Simulation summary

CH<sub>3</sub>C* → CH<sub>2</sub>C* + H* on the Al-terminated NiAl(100) surface; r2SCAN+rVV10//rev-vdW-DF2 (remark: the same calculation in rev-vdW-DF2 missed its lab check); activation barrier from the adsorbed reactant 1.39 eV
CH<sub>3</sub>CH(CH<sub>3</sub>)OH* → CH<sub>3</sub>C(CH<sub>3</sub>)OH* + H* step on ruthenium(0001) carrying 3.1 preadsorbed N,N'-dimethylacetamidinate (Me-amd) ligands per nm², 1.59 nm² cell, Me-amd: N,N'-dimethylacetamidinate; optB88-vdW//rev-vdW-DF2 (remark: the same calculation in rev-vdW-DF2 missed its lab check on clean surfaces' barriers; the barrier may be too high, as the path starts above the reactants' lowest state); activation barrier from the adsorbed reactant 1.71 eV; energy of the transition state relative to the gas-phase reactant 1.17 eV